Computed values

compound  space group  method  remark  ΔH_mix relative to SiO₂ (P6222) and CO₂ (P6222) [meV/atom]
SiC2O6  C222  PBEsol  doubtful: the cell and its end members may not have kept one structure  -1.160